{"formula": "rhombohedral MnCo4Al5", "sg": "R-3m, #166", "xc": "r²SCAN", "volume [Å³ per atom]": 11.9}
{"formula": "orthorhombic BaSc7Sb4S4", "sg": "Pmmm, #47", "xc": "PBEsol", "shear modulus [GPa]": 43, "Young's modulus [GPa]": 110}
{"formula": "rhombohedral Ac2Pd6Si(10-11) surface", "sg": "R-3m, #166", "xc": "r²SCAN", "surface energy [J/m²]": 0.98}
{"formula": "monoclinic Tl6Cd2Br3Cl7", "sg": "Cm, #8", "xc": "r2SCAN+rVV10", "bulk modulus [GPa]": 20}
{"formula": "trigonal GdW3(N3)24(01-12) surface", "sg": "P3, #143", "xc": "r2SCAN+rVV10", "remark": "perhaps lowered by a distortion", "surface energy [J/m²]": 0.12}
{"formula": "triclinic Ag8Be4Sn2TaMoTe16", "sg": "P1, #1", "xc": "r2SCAN+rVV10", "formation energy [eV per atom]": -0.11}
{"formula": "monoclinic ZnUZr22O24N16", "sg": "Pm, #6", "xc": "r2SCANh", "density [g/cm³]": 5.31}
{"formula": "rhombohedral Mg2IrCu3", "sg": "R-3m, #166", "xc": "r²SCAN", "density [g/cm³]": 8.26, "energy above competing phases [meV/atom]": -18, "cohesive energy [eV/atom]": 3.92, "states at Fermi level [per eV per atom]": 0.42}
{"formula": "monoclinic SrLaNiTaO6(100) surface", "sg": "Pc, #7", "xc": "r2SCAN+U", "surface energy [J/m²]": 1.40}
{"formula": "monoclinic CuMg2O3", "sg": "C2/m, #12", "xc": "HSE06", "net magnetic moment [μB per atom]": 0.00}
{"formula": "orthorhombic Cu2Al2O5", "sg": "Pna2_1, #33", "xc": "r2SCAN+U", "density [g/cm³]": 5.18, "energy above competing phases [meV/atom]": 94}
{"formula": "monoclinic zinc titanium nitride(10-2) surface", "sg": "P2_1, #4", "xc": "r2SCAN+rVV10", "surface energy [J/m²]": 1.75}
{"formula": "triclinic K12(AsO5)(AsO4)3", "sg": "P1, #1", "xc": "r2SCAN+rVV10", "formation energy [eV per atom]": -1.83}
{"formula": "Ag23S8Br8Cl", "sg": "Pm", "xc": "r2SCANh", "calculated band gap [eV]": 1.69}
{"formula": "ErCl2", "sg": "R3m", "xc": "HSE06", "remark": "4f levels left out", "calculated band gap [eV]": 1.37}
{"formula": "tetragonal In4Se3S3", "sg": "I-4m2, #119", "xc": "r2SCAN+rVV10", "net magnetic moment [μB per atom]": 0.00}
{"formula": "Nb", "sg": "Pnma", "xc": "r²SCAN", "density [g/cm³]": 8.53, "energy above competing phases [meV/atom]": 30, "cohesive energy [eV/atom]": 6.40, "states at Fermi level [per eV per atom]": 1.20, "measured": "Nb (Im-3m): cohesive energy 733 kJ/mol (sublimation enthalpy at 298 K); Nb (cubic, Im-3m): density 8.57 g/cm³ (298 K)"}
{"formula": "monoclinic Mg3FeGeO6", "sg": "C2, #5", "xc": "HSE06", "net magnetic moment [μB per atom]": 0.00}
{"formula": "trigonal Li2Rh3Sn(01-11) surface", "sg": "P-3m1, #164", "xc": "r2SCAN+rVV10", "work function [eV]": 3.97}
{"formula": "monoclinic Lu5Cu4Zr10N20(001) surface", "sg": "Cm, #8", "xc": "r²SCAN", "surface energy [J/m²]": 0.93}
{"formula": "rhombohedral Ti2Bi2N", "sg": "R-3m, #166", "xc": "vdW-DF-cx", "calculated band gap [eV]": 0.00}
{"formula": "monoclinic Sr8SiBi2Te3", "sg": "C2, #5", "xc": "r2SCAN+rVV10", "bulk modulus [GPa]": 33}
{"formula": "pyrochlore holmium dititanate", "xc": "HSE06", "formation energy [eV per atom]": -3.51}
{"formula": "monoclinic Tl(OH)F2·H2O", "sg": "Cm, #8", "xc": "r2SCAN+rVV10", "shear modulus [GPa]": 25, "Young's modulus [GPa]": 67}
{"formula": "ThMnCu4", "sg": "F-43m", "case": "(110) surface", "xc": "r²SCAN", "surface energy [J/m²]": 1.63}
{"formula": "Cr3Si-type Mo3Al(100) surface", "xc": "PBEsol", "surface energy [J/m²]": 3.06}
{"formula": "monoclinic Mg15BeO16(112) surface", "sg": "Cm, #8", "xc": "r²SCAN", "remark": "may be polar", "surface energy [J/m²]": 1.54}
{"formula": "MgAl2O4", "sg": "Imma", "case": "(001) surface", "xc": "r²SCAN", "remark": "may be polar", "surface energy [J/m²]": 2.38, "measured": "MgAl2O4 (spinel, Fd-3m): mean surface energy 1.8 J/m² (surface enthalpy, derived indirectly, oxide melt solution calorimetry)"}
{"formula": "monoclinic Zr8Ni9Si7", "sg": "Cm, #8", "xc": "r²SCAN", "formation energy [eV per atom]": -0.85}
{"formula": "rhombohedral Ba5Ru4O15", "sg": "R-3m, #166", "xc": "r²SCAN", "largest atomic moment [μB]": 1.30, "magnetisation [T]": 0.00}
{"formula": "YNbO4", "sg": "P2/c", "xc": "HSE06", "calculated least direct gap [eV]": 5.32, "calculated band gap with spin-orbit coupling [eV]": 4.97, "measured": "YNbO4 (C2/c): band gap 4.1 eV, optical gap 4.3 eV (luminescence excitation spectrum)"}
{"formula": "orthorhombic CuAl2PN4(110) surface", "sg": "Pmc2_1, #26", "xc": "r²SCAN", "ionization potential [eV]": 4.73}